Calculated properties

crystal  space group  system  method  remark  result
Cd2MnHgTe4  Pmm2, No. 25  substitutional bismuth on the manganese site (BiMn), 1 out of 4  PBEsol+DMFT  -  maximum PM-phase persistent d-shell moment 4.821 μ_B; largest equal-time local magnetic moment of any d shell 4.840 μ_B
ordered LaIn0.5Ga0.5  Fm-3m, No. 225  -  DFT (PBEsol)  -  volume 27.7 Å³/atom
(101) Ti3TaMn2 surface  P4/mmm, No. 123  11.3-Å-thick slab  DFT (PBEsol)  -  near-Fermi-level density of states (DOS, window half-width ≈ 0.2 eV) 1.012 states/eV per atom; spin polarisation near the Fermi level -6.96 %; largest atomic spin magnetic moment 2.946 μ_B
Sc8C3Se3O  R-3m, No. 166  neutral oxygen self-interstitial (O(i)), 30 atoms per supercell, pure elements as reference  DFT (PBEsol)  -  ΔEf -5.53 eV
InSiTe3  C2/m, No. 12  nanosheet, layer number N = 1  HISS  -  EA 4.25 eV
(110) ScNbCo2 surface  P4/mmm, No. 123  8.6-Å-thick slab  MGGAC  doubtful  vacuum work function 4.05 eV
Cs3K2NaP3H3  R3  -  DFT (PBEsol)  -  incompressibility 12 GPa
Pt2CuAl  P4/mmm  Zn substituting for Pt, 1 in 16  r2SCAN meta-GGA  -  lattice parameter a 3.938 Å; cell length c 3.546 Å; mean distance between the dopant and its 12 nearest neighbours 2.690 Å; volume change per atom -0.036 %
In5GaP5Sb  Pmm2, No. 25  neutral indium vacancy (VIn) (site 2 of 5), 24-atom host supercell  MS1  doubtful  net spin magnetisation per cell 0.273 μ_B; largest atomic spin magnetic moment 0.023 μ_B
PdCuZnAl  -  (110) slab, ca. 11 Å thick, outermost aluminum exchanged for tin  DFT (PBEsol)  -  vacuum work function 4.54 eV
Co2HfSi2  I4/mmm, No. 139  substitutional gold on the silicon site (AuSi), 1 out of 10  r2SCAN meta-GGA  -  lattice parameter a 3.728 Å; cell length c 9.650 Å; mean distance between the dopant and its 5 nearest neighbours 2.446 Å; volume change per atom 2.613 %
(110) Sc4TiIr5 surface  P4/mmm, No. 123  8.7-Å-thick slab  r2SCAN meta-GGA  -  surface energy σ 2.04 J/m²
PtIn5  P21/m  (100) surface, 12.5 Å film  HISS  -  calculated energy band gap 0.00 eV
ordered Pb4SnSe0.5S2.5Te2  Amm2, No. 38  -  r2SCAN meta-GGA  -  volume 30.4 Å³/atom
(11-20) BaLaPd2Ga2 surface  P-3m1, No. 164  9.0-Å-thick slab  DFT (PBEsol)  doubtful  near-Fermi-level density of states (DOS, window half-width ≈ 0.2 eV) 0.741 states/eV per atom
Ac2Cd2AsPO2  Imma, No. 74  -  rSCAN  doubtful: it includes the strain energy of another functional's geometry  enthalpy of mixing ΔH_mix from the P4/nmm end members AcCdPO and AcCdAsO 1.531 meV per atom